Simulation summary

RPBE gives the pseudomorphic Ru_2ML/Cu(111) surface (remark: the added element's arrangement is assumed) a WF of 4.71 eV.
ωB97M-V//ωB97X-D3(BJ) predicts that gaseous RhH2F (name: fluorodihydridorhodium) (remark: a species has a lower, rearranged form) has a contribution of rhodium 4d atomic orbitals to the molecular orbital that loses an electron on vertical ionization of 81 %, a contribution of fluorine 2p atomic orbitals to the molecular orbital that loses an electron on vertical ionization of 18 % and an RMS radius of the orbital vacated by vertical ionization of 1.2 Å.
harmonic transition-state theory on RPBE//rev-vdW-DF2 predicts that the elementary step H2* → 2H* on Mo(110) with a Cl precoverage of 5.3 × 10¹⁴ atoms/cm² (1.12 nm² surface supercell) (remark: the reactant is unbound in this method, so this means little) has a log₁₀ of the forward rate constant k_f (s⁻¹) at 200 °C of 12.5, a log₁₀ of the forward rate constant k_f (s⁻¹) at 300 °C of 12.6 and a log₁₀ of the forward rate constant k_f (s⁻¹) at 400 °C of 12.6.
PBEsol + Boltzmann transport with a constant mean free path predicts that Ni5Sb2 (space group C2/m, monoclinic) (r2SCAN-optimized geometry with lattice parameters b < c < a) (remark: the same calculation in r2SCAN missed its lab check; the mean Hall coefficient's sign depends on the scattering that is assumed) has an ordinary Hall coefficient R_0 in the weak-field limit at 295 K, averaged over directions (negative for electron-like carriers) of -0.062 ×10⁻¹⁰ m³/C.